Computed values

Q: What does rVV10 give for trigonal Zr₃SSe₃Te₂ [P3m1, trigonal]?
A: The density of states within about 0.4 eV of the Fermi level is 0.277 states/eV per atom.

Q: What does GGA-PBEsol give for the (110) surface of Pd2NiTe2 [Ibam] (10.9 Å film)?
A: The surface energy is 0.93 J/m2.

Q: What does r2SCAN+D3(BJ) give for a neutral Sb vacancy in Ti6VSb2 [P-62m] (27-atom cell)?
A: The density of states within about 0.4 eV of the Fermi level is 1.020 states/eV per atom.

Task: estimate the vdW-DF result for triclinic Nb₅AsTe₂ [P1, triclinic] (middle pair) (remark: doubtful: it includes the strain energy of another functional's geometry).
Answer: interaction energy of the pair (negative for attraction) -0.570 eV

Q: What does SG4 give for the (101̄0) hexagonal Ag₂V₃S₆Te surface [P6̄2m, hexagonal] (4.7 Å film)?
A: The density of states within about 0.2 eV of the Fermi level is 0.578 states/eV per atom.

Task: estimate the r2SCAN+SOC result for an Al-on-In substitution in tetragonal Sr₂Au₄InSn₃ [P4̄m2, tetragonal] (1 in 4) (remark: doubtful: it includes the strain energy of another functional's geometry).
Answer: substitution energy -0.13 eV

Q: What does PET-OMAD-S (machine-learned potential) give for Mg3Ag4Al [I4/mmm]?
A: The shear modulus (Hill average) is 28.54 GPa, the Young's modulus (Hill average) is 76.06 GPa, the elastic constant C11 is 135.3 GPa, the elastic constant C12 is 23.69 GPa, the elastic constant C13 is 68.86 GPa and the elastic constant C33 is 86.94 GPa.

Q: What does HSE give for YInV2O8 [I-4m2]?
A: The volume is 12.7 Å³/atom.

Q: What does r²SCAN give for cubic SrPtIn [P2₁3, cubic]?
A: The lattice constant a is 7.033 Å, the density is 7.591 g/cm³, the mean distance to the nearest neighbour is 2.827 Å and the shortest distance between two atoms is 2.627 Å.

Task: estimate the LDA result for the (001) orthorhombic Ni₈InSn₂ surface [Immm, orthorhombic] (10.9 Å film) (remark: doubtful: it includes the strain energy of another functional's geometry).
Answer: surface energy 2.20 J/m2

Task: estimate the r²SCAN result for an As-on-Sb substitution in cubic USb (uranium monoantimonide) [Pm3̄m, cubic] (1 in 16).
Answer: substitution energy -0.48 eV

Task: estimate the TPSS result for Y substituting for Sr in SrPdAg4 [F-43m] (1 in 4) (remark: doubtful: the average over energy may be far from the value at the Fermi level itself, and can even change the other way).
Answer: density of states within about 0.4 eV of the Fermi level 0.341 states/eV per atom

Q: What does MS-B86bl give for a Ge-on-Al substitution (3-fold site) in hexagonal Ba₃Al₅ [P6₃/mmc, hexagonal] (1 in 20) (remark: doubtful: it includes the strain energy of another functional's geometry)?
A: The substitution energy is -0.79 eV.

Task: estimate the r2SCAN+SOC result for the neutral Bi self-interstitial in tetragonal LaSnBi₂ [P4/mmm, tetragonal] (32-atom cell, from the pure elements).
Answer: formation energy 1.72 eV

Task: estimate the HSE result for monoclinic MgSn₂Pb₂Se₅ [Cm, monoclinic].
Answer: density 6.576 g/cm³, mean distance to the nearest neighbour 2.837 Å, lattice constant a 14.10 Å, lattice constant b 4.222 Å, lattice constant c 10.48 Å and β of the conventional cell 119.9 °

Q: What does HSE give for the (10-10) surface of MgYSc2Zn4 [R-3m] (4.1 Å film) (remark: doubtful: it includes the strain energy of another functional's geometry)?
A: The surface energy is 1.28 J/m2.

Q: What does GGA-PBEsol give for an As-on-Ge substitution (site 1 of 3) in orthorhombic Ca₂Pt₃AuGe₄ [C222, orthorhombic] (1 in 12)?
A: The density of states within about 0.4 eV of the Fermi level is 0.437 states/eV per atom.

Task: estimate the GAM result for the (110) monoclinic Pt₅B₂ surface [C2/c, monoclinic] (9.0 Å film) (remark: doubtful: it includes the strain energy of another functional's geometry).
Answer: surface energy 1.51 J/m2

Task: estimate the SevenNet-0 (machine-learned potential) result for a Ti-on-Al substitution (site 3 of 4) in orthorhombic Al₄PAs₃ [Pmn2₁, orthorhombic] (1 in 16).
Answer: substitution energy -0.01 eV

Q: What does B3LYP give for the neutral Cr vacancy (site 3 of 3) in pseudo-hollandite TlCr₅S₈ (28-atom cell) (remark: not the ground state; doubtful: the k-mesh, or the interpolation on it, may be too coarse)?
A: The calculated widest gap near the Fermi level is 0.675 eV and the calculated gap between filled and empty levels is 0.183 eV.

Task: estimate the r²SCAN result for Ba substituting for Rb in RbSnBi [P63mc] (1 in 8).
Answer: lattice constant a 4.628 Å, lattice constant c 13.32 Å, mean distance from the doped site to its 7 nearest neighbours 3.719 Å and change in volume per atom -0.095 %

Task: estimate the MACE-MPA-0 (machine-learned potential) result for the neutral Y vacancy (next to 8 Co, 4 P and 4 Si) in tetragonal Y₂Co₄Si₃P [P4mm, tetragonal] (40-atom cell, from the pure elements).
Answer: formation energy 4.22 eV

Q: What does HSE give for rhombohedral Hg₃ZnTe₄ [R3m, rhombohedral]?
A: The calculated smallest direct gap is 0.274 eV.

Q: What does HSE give for tetragonal Ca₆MoO₈ [I4/mmm, tetragonal]?
A: The largest spin moment on one atom is 1.626 μB.

Task: estimate the r²SCAN result for a neutral Pt vacancy (site 1 of 2) in K3Pt2O4 [Cmcm] (36-atom cell).
Answer: density of states within about 0.4 eV of the Fermi level 0.576 states/eV per atom

Q: What does r²SCAN give for a (110) thin film of Ba₂SrZn (about 8 Å thick)?
A: The work function is 2.39 eV.

Q: What does r2SCAN+D3(BJ)-ATM give for monoclinic MgGaAs [C2, monoclinic]?
A: The formation energy is -0.42 eV/atom.

Q: What does LDA give for the (101) tetragonal PtAu₅Ag₄ surface [P4/mmm, tetragonal] (11.3 Å film)?
A: The calculated band gap is 0.00 eV.

Task: estimate the GGA-PBEsol result for the (110) tetragonal RhPdZnGa surface [P4mm, tetragonal] (6.4 Å film).
Answer: surface energy 1.48 J/m2

Task: estimate the HSE result for monoclinic LaBiO₄ [C2/c, monoclinic].
Answer: median energy of the optical transitions 9.210 eV

Task: estimate the r²SCAN result for F substituting for O (next to 2 Hf and 1 Mn) in HfMnO4 [P2/c] (1 in 16) (remark: not the ground state).
Answer: net spin moment of the cell 13 μB and largest spin moment on one atom 3.364 μB

Task: estimate the HSE12s result for the (101) tetragonal Sr₄Ag surface [I4/m, tetragonal] (11.2 Å film).
Answer: density of states within about 0.2 eV of the Fermi level 1.049 states/eV per atom